Simulation summary

organosilicate glass (SiCOH) with two methyl groups to three Si (modelled as Si27C18O45H54), reaction Si-CH3 + NH3 → Si-NH2 + CH4 of one molecule with one Si-CH3 bond, at one 1.83 Å bond picked for a low transition state, with the attacked Si bonded to 3 O and 1 C, and the leaving C to 3 H and 1 Si at angles of 110°, 110° and 113° to the bond by PBE0-D3(BJ) on r²SCAN+rVV10 geometries (remark: not checked against measurements; the glass is a bond-switching model) → reactant complex energy with respect to the isolated molecule and the empty glass 0.35 eV
GeS₂ in non-crystalline form, reaction Ge-S + H2O → Ge-OH + H-S of one molecule with one Ge-S bond, single site chosen for a low-energy TS and product: bond length 2.14 Å, Ge under attack bound to 3 S, departing S bound to 2 Ge with a bond angle of 100° by r²SCAN+rVV10 (remark: not checked against measurements; a learned potential made the glass) → reactant complex energy with respect to the isolated molecule and the empty glass -1.43 eV
HfSiO₄ in non-crystalline form, reaction Hf-O + H2O → Hf-OH + H-O of one molecule with one Hf-O bond, single representative site, r(Hf–O) = 2.24 Å, 6 O on the attacked Hf, 1 Si + 2 Hf on the leaving O, angles to the bond 104°/127° by PBE0-D3(BJ) on r²SCAN+rVV10 geometries (remark: not checked against measurements; a learned potential made the glass; other bonds change too; the search is unsure in glasses with a metal) → reactant complex energy with respect to the isolated molecule and the empty glass -0.74 eV
a-SiCN:H with 39 at.% H (modeled as Si₃₆N₂₂C₂₈H₅₄), reaction Si-C + H2 → Si-H + H-C of one molecule with one Si-C bond, one site chosen for a low-lying product: 1.89 Å bond, attacked Si with 1 H, 1 N and 2 C neighbors, leaving C with 1 H and 3 Si neighbors, angles to the bond 90°, 110° and 146° by PBE0-D3(BJ) on r²SCAN+rVV10 geometries (remark: not checked against measurements; the glass is a bond-switching model) → reactant complex energy with respect to the isolated molecule and the empty glass -0.13 eV
phosphosilicate glass with one P to eight Si (modelled as Si32P4O74), reaction P-O + H2O → P-OH + H-O of one molecule with one P-O bond, at one 1.56 Å bond picked for a low transition state, with the attacked P bonded to 4 O, and the leaving O to 1 P and 1 Si at an angle of 153° to the bond by r²SCAN on r²SCAN+rVV10 geometries (remark: not checked against measurements; the glass is a bond-switching model) → reactant complex energy with respect to the isolated molecule and the empty glass -0.37 eV
amorphous hydrogenated silicon carbide (a-SiC:H) containing 42 at.% hydrogen (Si₄₀C₄₄H₆₀ model), reaction Si-H + H2 → Si-H + H2 of one molecule with one Si-H bond, H bound to 1 Si is displaced from Si with 1 H and 3 C ligands, at a single representative 1.5 Å bond by r²SCAN on r²SCAN+rVV10 geometries (remark: not checked against measurements; the glass is a bond-switching model) → reactant complex energy with respect to the isolated molecule and the empty glass 0.55 eV
Si-rich a-SiN:H with 13 at.% H (Si₅₂N₅₆H₁₆ model), reaction Si-Si + HF → Si-F + H-Si of one molecule with one Si-Si bond, one representative bond, r = 2.41 Å, attacked atom Si (neighbors H ×1, N ×2, Si ×1), leaving atom Si (neighbors N ×3, Si ×1, angles to the bond 107°/110°/111°) by rev-vdW-DF2 on r²SCAN+rVV10 geometries (remark: not checked against measurements; the glass is a bond-switching model) → reactant complex energy with respect to the isolated molecule and the empty glass -0.01 eV
amorphous Hf2Si2O5N2, reaction Hf-O + H2O → Hf-OH + H-O of one molecule with one Hf-O bond, at one 1.89 Å bond picked as typical, with the attacked Hf bonded to 3 O and 2 N, and the leaving O to 1 Si and 1 Hf at an angle of 157° to the bond by PBE0-D3(BJ) on r²SCAN+rVV10 geometries (remark: not checked against measurements; a learned potential made the glass; the search is unsure in glasses with a metal) → reactant complex energy with respect to the isolated molecule and the empty glass -0.39 eV
low-k organosilicate glass (SiCOH) with a 1:3 CH3:Si ratio (Si₃₀C₁₀O₅₅H₃₀ supercell), reaction Si-O + H2 → Si-H + H-O of one molecule with one Si-O bond, one bond selected for low E_TS, r = 1.63 Å, CN(attacked Si) = 4 O, CN(leaving O) = 2 Si, θ(Si–O–Si) = 126° by PBE0-D3(BJ) on r²SCAN+rVV10 geometries (remark: not checked against measurements; the glass is a bond-switching model) → reactant complex energy with respect to the isolated molecule and the empty glass -0.13 eV
amorphous Si4O5N2, reaction Si-N + NH3 → Si-NH2 + H-N of one molecule with one Si-N bond, at one 1.71 Å bond picked as typical, with the attacked Si bonded to 1 O and 3 N, and the leaving N to 3 Si at angles of 113° and 119° to the bond by PBE0-D3(BJ) on r²SCAN+rVV10 geometries (remark: not checked against measurements; a learned potential made the glass; other bonds change too) → reactant complex energy with respect to the isolated molecule and the empty glass -0.57 eV
Si₂N₂O in non-crystalline form, reaction Si-N + H2 → Si-H + H-N of one molecule with one Si-N bond, cleavage of one typical 1.75 Å bond between the attacked Si (bonded to 1 O, 3 N) and N (bonded to 3 Si, at 119° and 132° to the cleaved bond) by rev-vdW-DF2 on r²SCAN+rVV10 geometries (remark: not checked against measurements; a learned potential made the glass) → reactant complex energy with respect to the isolated molecule and the empty glass 0.47 eV
Si₂₈B₆P₄O₇₅ model of BPSG with three B and two P for every 14 Si, reaction Si-O + H2O → Si-OH + H-O of one molecule with one Si-O bond, one bond selected for low E_TS, r = 1.62 Å, CN(attacked Si) = 4 O, CN(leaving O) = 2 Si, θ(Si–O–Si) = 144° by r²SCAN on r²SCAN+rVV10 geometries (remark: not checked against measurements; the glass is a bond-switching model) → reactant complex energy with respect to the isolated molecule and the empty glass -0.30 eV